Simulation summary

* orthorhombic SnSe (Pnma): r2SCAN+rVV10 theoretical density 6.04 g/cm³, energy relative to competing phases -91 meV atom⁻¹, atomization energy per atom 3.56 eV per atom; vs observed: density 6.18 g/cm³ (orthorhombic distorted rock salt, 300 K), cohesive energy 619 kJ/mol (heats of formation)
* CoBe2Al4 (Cmcm): r²SCAN highest Γ-point phonon frequency without LO–TO splitting 541 cm-1, lowest optical phonon frequency 23 cm-1, root-mean-square vibrational frequency 293 cm-1
* intermetallic Mg2Zn3Ga (P63/mmc), (11-23) surface plane: r²SCAN surface energy γ 0.86 J/m^2
* CsRb3Hf4Ge3O16 (P1): r2SCANh V/N 20.8 A^3/atom